Calculated properties

According to HSE06, a (010) slab of BeSnAsP (space group I2₁2₁2₁, orthorhombic) (As-terminated, with half a layer of P and Be₂Sn₂ beneath, from the bulk band edges) has a valence band maximum below the vacuum level of 5.29 eV.